DFT results

crystal; symmetry; system; theory; remark; result
ScFe6Ge6; P6/mmm; (10-11) surface, ending in 2 Ge over 3 Fe; r²SCAN; -; outward relaxation of surface Ge atoms relative to the slab center 0.01 angstrom
MnPd2; Pnma; (013) surface, ending in MnPd2 over MnPd2; r²SCAN; -; magnetic moment within the atomic spheres of the uppermost Mn atoms 4.27 Bohr magnetons
Sr2TbAlSe5; Cmc2_1; point defect Vac(Se), site 4a at 0 0.5 0.91; DD-RSH-CAM; "further charges may be stable; 4f levels left out"; "E(2+/0) - E_VBM 1.70 eV; E_CBM - E(2+/0) 1.19 eV"
Pb2SmAl3O8; Pn-3m; Sm on Pb's site; r²SCAN with HSE06 band edges; "further charges may be stable; The perfect crystal gains by a distortion that a defect or a carrier set off in another calculation, so it is probably unstable at 0 K, and these numbers are for the undistorted form"; "number of unpaired electrons outside 4f shells in charge state +1 0.00; number of unpaired electrons outside 4f shells in charge state 0 1"